{"compound": "C32H34N2O2S2", "space_group": "P-1, No. 2", "system": "at 1.5 GPa", "method": "rVV10", "remark": "doubtful: the cell isn't fully relaxed", "average electron effective mass [m_e]": 2.11}
{"compound": "GaAl4AsSb4", "space_group": "Cm", "method": "DFT (PBEsol)", "average electron effective mass [m_e]": 0.20}